Calculated properties

## YAu4P2F (P1)
r2SCAN+rVV10 results
volume per atom: 18.4 Å³/atom

## CoPd2Pt (P-6m2)
r2SCAN results
volume per atom: 14.2 Å³/atom